Calculated properties

crystal	case	method	remark	cobalt-59 hyperfine interaction tensor eigenvalue closest to zero [MHz]	cobalt-59 hyperfine coupling tensor eigenvalue with the second-largest absolute value [MHz]	⁵⁹Co A-tensor principal component (largest in magnitude) [MHz]	core spin-polarization correction to the ⁵⁹Co isotropic hyperfine parameter a_iso [MHz]
rutile titanium dioxide	substitutional Co impurity at the Ti site, charge 0, spin 1/2, about C1 symmetry, nucleus: Co with 6 O at 1.85 to 1.91 Å, part of the defect and with the most spin	HSE06 hybrid DFT	transition-metal guests' couplings missed their lab check; a lower, rearranged state exists; the orbital term is left out, and may be large	-15.8	41.4	-365	-274